WRe₃Se₂Te₆ [P3m1] | optB88-vdW | density of electronic states g(E) within roughly 0.4 eV on either side of the Fermi level: 0.632 states/eV per atom | spin polarization near the Fermi level: 16.09 % | largest single-site spin moment (m_max): 0.685 μ_B
Ti₂CoCu [P4mm] | DFT-PBEsol | density of electronic states g(E) within roughly 0.2 eV on either side of the Fermi level: 1.047 states/eV per atom | ⟨v_F⟩: 2.042 10⁵ m/s | spin polarization near the Fermi level: -23.80 % | largest single-site spin moment (m_max): 0.623 μ_B | direction-averaged ω_p: 3.331 eV | intraband plasma energy for polarisation parallel to the basal plane: 3.258 eV
Hf₂Zr₃TiN₆ [Cm] | PET-MAD-S 1.6 (machine-learned potential) | Hill shear modulus: 134.2 GPa | Young's modulus E in the Hill approximation: 333.4 GPa | Hill-averaged Poisson ratio: 0.242 | longitudinal sound velocity v_l (polycrystalline): 6.585 km/s | polycrystalline transverse sound velocity: 3.841 km/s | Debye temperature (elastic): 560.3 K
ZrTiO4 [P2/c], +2% biaxial strain in the (010) plane, other dimensions held | DFT (r2SCAN) (remark: doubtful) | harmonic average of the effective mass of holes over crystal directions: 1.848 m₀